Simulation summary

HISS predicts that C on O's site with added H near the interface of amorphous SiO2 on β-Ga2O3(-201) (3.2 Å into β-Ga2O3 from interface 1) (remark: one site in one model; includes a wider rearrangement of the stack; not checked against measurements) has a binding energy with respect to atomic H (positive = exothermic binding), q = +3 → +3 of 4.14 eV and a binding energy with respect to atomic H (positive = exothermic binding), q = +2 → +2 of 2.33 eV.
HSE06 ΔSCF on r2SCAN+rVV10 geometries predicts that a surface O atom (bonded to 3 Al, and to Si of the adsorbate; 0.1 Å below the adsorbate-free surface's top heavy atom; one of 2 alike) beside the adsorbed product of the step SiH3* → SiH2* + H* (earlier: SiH3(NiPr2) dissociates at its bond to NiPr2) on pristine (0001) facet of α-phase Al2O3 (coverage 0.73 × 10¹⁴ cm⁻²) (remark: its lab check passed, but had no case like this; the product may have lower forms) has an O 1s binding energy (referenced to the vacuum level of the adsorbate-free surface, calibrated to one measured line) of 536.15 eV and an O 1s core-level shift with respect to the substrate line of 0.91 eV.
ωB97M-V//ωB97X-D3(BJ) gives gaseous Nb(iPr)F4 (name: tetrafluoro(isopropyl)niobium) a Nb(4d) character of the attached electron's orbital at the anion's equilibrium geometry of 76 %, a F(2p) character of the attached electron's orbital at the anion's equilibrium geometry of 15 %, a proportion of the additional electron's orbital in the relaxed negative ion not described by the free atoms' occupied shells of 7 % and a root-mean-square (RMS) radius of the orbital occupied by the extra electron in the geometry-optimized anion of 1.3 Å.
rev-vdW-DF2 gives conversion of Hf(N(CH3)2)4(NH2)* to Hf(N(CH3)2)4* + NH2* on the Hf/N-terminated (100) facet of HfN (remark: this method puts whole depositions too far uphill) a reaction energy E_rxn, non-interacting separate adsorbates of 0.62 eV.
DD-PBE0 predicts that vacant O site in amorphous In–La oxide (In:La = 5:1) (remark: a learned potential made the glass; not checked against measurements; some of its traps are shallow in r2SCAN, and may ionise in a larger cell; at some sites another trap is over 1 eV lower) has a std. dev. of the charge-state transition level ε(+2/0) over sites of 0.46 eV, a σ[ε(+2/0)] over sites, any downhill hops included for each charge state of 0.47 eV and a standard deviation over sites of the +2/0 transition level, both charges at one site of 0.50 eV.
r²SCAN gives an O vacancy with added 2 H near the interface of amorphous HfO2 on amorphous Al2O3 (0.1 Å into the amorphous Al2O3 from interface 1) (remark: one site in one model; the passivant doesn't stay bonded at the defect; the defect moves or rebonds away from this site; its depth differs with its charge; this method missed its lab check) a length of the O-H bond, charge +4 of 0.991 Å, a ν̃_harm(O-H), charge state +4 of 3215 cm^-1, an anharmonic O-H stretch wavenumber, charge state +4 of 2891 cm^-1, a harmonic O-D stretching-mode wavenumber in the +4 charge state of 2340 cm^-1 and an O-D stretch frequency including anharmonicity, defect charge +4 of 2171 cm^-1.
r²SCAN predicts that tetragonal TaAl3 intermetallic (space group I4/mmm, tetragonal) (D0₂₂, [110] uniaxial compression, all other stress components zero) has a length of the most stretched Al–Al bond at 10% compressive strain of 2.734 Å and a length of the most stretched Al–Al bond at 12% compressive strain of 2.741 Å.
harmonic transition-state theory on RPBE//rev-vdW-DF2 gives the reaction Ni(tmeda)(C2H5)Cl* → Ni(tmeda)(C2H4)Cl* + H* on Ni(111) (tmeda: tetramethylethylenediamine) a log10 of the rate constant of the forward reaction in s⁻¹ at 200 °C of 6.1, a log10 of the rate constant of the forward reaction in s⁻¹ at 300 °C of 7.2, a log10 of the rate constant of the forward reaction in s⁻¹ at 400 °C of 8.1 and a log10 of the reverse rate constant in s⁻¹ at 300 °C, per site at unit coverages of 6.2.
TASK on r2SCAN geometries predicts that α-phase Ga2O3 (R-3c) where Ti occupies 1.56% of the Ga sites, dopant density 6.5 × 10²⁰ cm⁻³ (q = 0 dopants in a periodic supercell, undoped-host r2SCAN lattice parameters, 1 site symmetry, scalar-relativistic) (remark: not checked against measurements; another form is close in energy, and other methods may prefer it) has a net magnetic moment per dopant of 1 Bohr magnetons, a magnetisation projected onto the Ti atom of 0.94 Bohr magnetons and a magnetic moment μNN on the neighbors of Ti of -0.09 Bohr magnetons.
RPBE at r2SCAN's lattice predicts that the vacancy–silicon complex (V_Ga–Si_Ga) in gallium arsenide (GaAs) (charge -2, Cs symmetry, local vibrational mode: the 2nd highest of 3) has a harmonic wavenumber for a supercell of 64 lattice sites with single-k-point sampling of 358 cm^-1.
HSE06 on r2SCAN geometries predicts that an H atom (neighbours In at 1.80 Å (which has 5 O), In at 2.18 Å (5 O); nearest O at 2.56 and 2.65 Å) at interstitial H (charge -1; as H on metal; nearest metals In at 1.8 Å, In at 2.2 Å, In at 2.8 Å, Ga at 3.6 Å and In at 3.6 Å) in amorphous 3:1:1 indium-gallium-zinc oxide (remark: such values missed their lab check, which had only other elements; a learned potential made the glass; the structure isn't a minimum in HSE06; usually not the lowest form at this charge; includes a lasting rearrangement of the glass) has a NQCC C_Q for ²H of 0.047 MHz and an EFG asymmetry parameter η of 0.61.
RPBE on r2SCAN geometries predicts that tantalum incorporated on the titanium sublattice in orthorhombic titanium silicide (TiSi2) (space group Cmcm, orthorhombic) (chemical-potential range limited by precipitation of the pure elements or by vacancies forming spontaneously, without other compounds as competing phases) (remark: not checked against measurements) has a defect formation energy of dissolved Ta, Ti-rich chemical potentials, bulk Ta reference of 0.49 eV and a defect formation energy of dissolved Ta, Si-rich chemical potentials, bulk Ta reference of -0.89 eV.
HSE06 on r2SCAN geometries gives an In atom (bonded to 6 O and 1 H; to 7 O without the defect; 2.06 Å from the defect) at an O vacancy holding two H (charge 0; as two H on metals; the missing O was bonded to 3 In and 1 Zn; nearest metals In at 2.2 Å, Zn at 2.2 Å, In at 2.3 Å, In at 2.5 Å and Ga at 3.2 Å) in amorphous In-Ga-Zn oxide (In:Ga:Zn = 4:1:1) (remark: such values missed their lab check, which had only other elements; a learned potential made the glass; the sign means little, as η is near 1) a ¹¹⁵In quadrupolar coupling constant C_Q of -187 MHz.
r2SCAN+rVV10 predicts that the reaction O-H* + AlMeCl2 → O-AlCl2* + CH4 (first ligand exchange) on hydroxylated monoclinic-phase HfO2(-111) at 2.3 terminal plus 2.3 bridging OH per nm² (A_cell = 1.31 nm²) (remark: charges from the smooth valence density) has a QTAIM charge on the reacting H atom at the transition state of 0.50 e, a QTAIM charge on the reacting Al atom at the transition state of 2.43 e and a QTAIM charge on the reacting C atom at the transition state of -0.60 e.
r2SCAN ΔSCF on r2SCAN+rVV10 geometries gives a C atom (in C4H12N2Zr; bonded to 3 H and N; one of 4 alike) of the adsorbed product of the step O-H* + O-Zr(NMe2)3* → (O)2Zr(NMe2)2* + HNMe2 (earlier: Zr(NMe2)4 binds at O-H and loses NMe2 as HNMe2) on hydroxylated hexagonal La2O3(0001) (10.0 OH/nm²) (coverage 0.83 × 10¹⁴ cm⁻²) (remark: not checked against measurements; one of several forms of this termination; the surface is metastable, as it has a lower form; the product may have lower forms; a little less sure, as it converged slowly) a ΔEB C 1s relative to Zr(NMe2)4 in the gas phase, C with 3 H and N neighbours, averaged over 8 atoms of -1.74 eV and a final-state contribution to the C 1s core-level binding-energy shift relative to C bonded to 3 H and N in gas-phase Zr(NMe2)4, averaged over 8 such atoms of -0.89 eV.
TASK on r2SCAN geometries gives InP:Sn (F-43m, N_Sn = 6.1×10²⁰ cm⁻³, 3.12% of P sites) (periodic dopant array, charge state q = 0, cell fixed to the undoped r2SCAN+rVV10 lattice, no SOC) (remark: not checked against measurements; its carriers are neither clearly free nor bound; the valence band edge is ill-defined) a mean energy of the majority-spin Sn p level in the valence band (above the valence band edge) of -0.11 eV, a bottom of the majority-spin Sn p level in the valence band (above the valence band edge) of -0.30 eV, a top of the majority-spin Sn p level in the valence band (above the valence band edge) of 0.12 eV, a filling of the majority-spin Sn p level in the valence band of 100 % and a share on Sn of the majority-spin Sn p level in the valence band of 27 %.
HSE06 ΔSCF predicts that a Si atom (bonded to 2 Si at 2.31 to 2.34 Å and 1 Ge at 2.44 Å; 0.0 Å from the defect's centre; 0.7 Å into the Si0.75Ge0.25 from the interface) at a Si dangling bond (backed by two Si and one Ge, a centre of the Pb family) (charge -1; 0.7 Å into the Si0.75Ge0.25 from the interface) in a stack of SiO2/strained-Si0.75Ge0.25(001) (in-plane lattice constant of Si) (remark: atoms' shifts narrowly missed their lab check; one small model of the interface; the alloy is an ordered stand-in; the frozen core made Si's shifts 12% too large in test molecules) has a Si 2p XPS chemical shift relative to the average binding energy inside defect-free Si0.75Ge0.25 of -1.46 eV.
HSE06 on r2SCAN geometries gives a Ga atom (bonded to 4 O; 3.12 Å from the defect) at an O vacancy holding one H (charge +1; as H on metal; the missing O was bonded to 2 Ga and 1 Zn; nearest metals Zn at 1.9 Å, Ga at 2.0 Å, Ga at 2.5 Å, Ga at 3.1 Å and Ga at 3.2 Å) in amorphous Ga-Zn-O with Ga:Zn = 2:1 (remark: such values missed their lab check; a learned potential made the glass) a ⁷¹Ga C_Q of -15.9 MHz.
DD-PBE0 on HSE06 geometries gives beryllium incorporated on the boron sublattice in h-BN (space group P6_3/mmc, hexagonal) (at the measured lattice, charge 0, spin 1/2, about C2v symmetry, nucleus: B with 3 N at 1.44 to 1.45 Å, 1.44 Å from the atom with the most spin, mean of 2 alike) an isotropic hyperfine parameter a for ¹¹B of -16.7 MHz, a dipolar hyperfine coupling T of ¹¹B (A∥ = a_iso + 2T) of 2.65 MHz, a ¹¹B nuclear quadrupole coupling eQV_zz/h of 3.74 MHz and a Voronoi atomic spin population ρ of -0.011 electrons.
harmonic transition-state theory on optB88-vdW//rev-vdW-DF2 gives the reaction SiI2OCH(CH2N(CH3)2)(CH3)* → SiIOCH(CH2N(CH3)2)(CH3)* + I* on Ni/Si-terminated NiSi(010) (axes b < a < c) (remark: the same calculation in rev-vdW-DF2 missed its lab check on barriers; the surface itself rearranges) a log10 of the rate constant of the forward reaction in s⁻¹ at 200 °C of 11.6, a log10 of the rate constant of the forward reaction in s⁻¹ at 300 °C of 11.8 and a log10 of the rate constant of the forward reaction in s⁻¹ at 400 °C of 11.9.
LAK with a full core hole on r2SCAN geometries gives the mean spectrum of 8 random O atoms in amorphous In-Ga-O with In:Ga = 1:5 (quenched structure 1, no defects, broadening of 1 eV, energy axis shifted so the ZnO peak matches experiment) (remark: not checked against measurements; a learned potential made the glass) an oxygen K-edge photoabsorption cross section at peak 1 of 2 of 1.10 Mb and a peak absorption cross section at the oxygen K edge (2nd peak out of 2) of 0.69 Mb.
HSE06 predicts that molybdenum in an interstitial position in cubic ordered Mg0.25Zn0.75Se (space group P-43m, cubic) (ordered phase of the alloy) (remark: a lower state may be missing; this method missed its lab check on levels) has a no-phonon line energy for hole trapping by the defect in charge state +1 of 1.53 eV, a structural relaxation energy after a defect of charge +1 captures a hole of 0.32 eV, a mean phonon energy Eph for capture of a hole by the +1 charge state of 25 meV, a lower bound on the Huang–Rhys factor S for hole capture in charge state +1 of 12.9, a classical NMP hole-capture barrier (initial charge state +1) of 1.16 eV and a free-to-bound emission peak (radiative hole capture, initial q = +1) of 1.21 eV.
PBEsol on rescaled r2SCAN geometries gives the Zn_Cu–F_Cu defect pair in cubic Cu (space group Fm-3m, cubic) (pair at r = 4.33 Å, sites 4.37 Å apart in the undistorted lattice, 1 matrix atom neighbouring both, periodic cell of 108 sites) (remark: the same calculation in r2SCAN missed its lab check on indium's pairs in Cu and Ag) a binding energy (positive for attraction) of -0.006 eV.
r2SCAN+rVV10//rev-vdW-DF2 gives the reaction Al(N(CH3)2)2(Me-amd)* → Al(N(CH3)2)2* + Me-amd* on Al/Cu-terminated θ-CuAl2(101) (Me-amd: N,N'-dimethylacetamidinate) (remark: this method puts whole depositions too far uphill) a reaction energy E_rxn, non-interacting separate adsorbates of 0.14 eV.